At the RPA, on the same equation level, Au3HfTe4 [P-43m] shows an exothermicity of O2 uptake (RPA) of 10.01 eV per molecule. According to the RPA on a reaction (on r2SCAN's orbitals, with some energies from r2SCAN), MgBeSi2P4 [I-4] (reaction: uptake_O2) (remark: from its rivals) has an exothermicity of O2 uptake (RPA) of 9.26 eV per molecule.